Simulation summary

DyAu2Al2 (P4/nmm); r²SCAN; wavelength (dip in reflectance): 410 nm; reflectance (dip in reflectance): 38 %